First-principles data

Calculations on Cd1 Ce6 S14 Si2 (#143) with r2SCAN meta-GGA yield a nearest neighbours (Si–S) of 2.10 Å, a nearest neighbours (Cd–S) of 2.68 Å and a nearest neighbours (Ce–S) of 2.87 Å.
Calculations on Ir1 Nb1 Se4 (#31) with r²SCAN + SOC yield a valence spin splitting of 38 meV, a valence spin splitting coefficient α of 0.38 eV Å, a conduction spin splitting of 26 meV and a conduction spin splitting coefficient α of 0.31 eV Å.
With r²SCAN+rVV10 shifted to the HSE06 gap, we obtain for C8H14B2F8N2 (#14) an onset of direct absorption at 1 per μm of 4.59 eV, a theoretical onset above band gap of 0.00 eV, an onset of direct absorption at 10 per μm of 4.62 eV, a direct absorption at 589 nm of 0.00 per μm and an efficiency of an ideal solar cell 0.5 μm thick by direct absorption of 0.0 %.
With r²SCAN+rVV10, we obtain for O11 Ta2 W2 (#166) an electron mass (in the ab plane) of 0.68 m_e and an electron mass (along c) of 1.8 m_e.
Calculations on Mn1 O13 Te6 (#148) with r²SCAN+U yield a shear modulus of 31.1 GPa, a Young's modulus of 74.8 GPa, a Poisson ratio of 0.20, a density of 5.77 g/cm³, a hydrostatic bulk modulus of 42.0 GPa and a universal anisotropy index of 0.59.
Calculations on Cu1 O1 P1 Y1 (#129) with r2SCAN meta-GGA yield an interband ε2 (0.5 eV) of 16, an interband ε2 (0.75 eV) of 14, an interband ε2 (1 eV) of 3.0, an interband ε2 (1.25 eV) of 0.47, an interband ε2 (1.5 eV) of 0.44 and an interband ε2 (2 eV) of 3.1.
Calculations on ScRuIrSi2 (I-4m2) with r2SCAN meta-GGA yield an elastic constant (C11) of 319 GPa, an elastic constant (C12) of 148 GPa, an elastic constant (C13) of 113 GPa, an elastic constant (C33) of 313 GPa, an elastic constant (C44) of 73.6 GPa and an elastic constant (C66) of 139 GPa.
With r²SCAN+U, we obtain for Ca1 O9 W3 (#11) a magnetisation of 0.14 T and a spin polarisation at Fermi level of 97 %.